Simulation summary

DFT (LDA) run on wurtzite AlAs, (10-10)-oriented surface, thickness t = 3.5 Å finished: ionization energy = 5.81 eV; vs experiment: AlAs (F-43m): ionisation energy 6 eV
WC run on GaTe, neutral Te vacancy in a sheet, 36-atom cell (remark: doubtful) finished: ionization energy = 5.17 eV
PBE0@PBE run on ordered In0.5Ga0.5Se in P-3m1, #164, free-standing 2D crystal, layer number N = 1 (remark: doubtful) finished: ionization energy = 6.67 eV
DFT (PBE) run on Ga2NP in P3m1, (11-20) surface, 3.6 Å film finished: ionization energy = 5.43 eV